First-principles data

fully quasi-harmonic phonons in HSE06 (with r2SCAN's k-mesh correction) predicts that orthorhombic Y4Ni3Zn [Pmm2] has a mean linear thermal expansion at 300 K in the full quasi-harmonic approximation by HSE06 of 13.5 10⁻⁶/K.